{"formula": "one Au atom on a suspended 1H-MoS2 monolayer having a single upper-face S vacancy, with 6% biaxial tensile strain", "case": "where it lands from above, in a periodic sheet of 80 atoms", "xc": "r2SCAN+rVV10", "E_HOMO vs. vacuum level on the side with the atom [eV]": -5.59, "E_LUMO − E_vac (atom side) [eV]": -5.25}
{"formula": "Ni single atom on defective free-standing 1H-WSe2 monolayer with one missing W atom", "case": "where it lands from above, in a periodic sheet of 80 atoms", "xc": "r2SCAN+rVV10", "E_HOMO vs. vacuum level on the side with the atom [eV]": -5.02, "E_LUMO − E_vac (atom side) [eV]": -4.47}
{"formula": "Ca (single atom) / free-standing 1L h-BN with divacancy", "case": "where it lands, in a periodic sheet of 70 atoms", "xc": "HSE06+rVV10 on r2SCAN+rVV10 geometries", "E_HOMO vs. vacuum level on the side with the atom [eV]": -5.09, "E_LUMO − E_vac (atom side) [eV]": -1.74}
{"formula": "free-standing monolayer 1H-MoSe2 with two Se vacancies, one in each face and as close as they can be", "case": "in a periodic sheet of 79 atoms", "xc": "HSE06+rVV10 on r2SCAN+rVV10 geometries", "absolute HOMO level on the vacuum scale [eV]": -5.84, "ε_LUMO relative to E_vac [eV]": -4.25}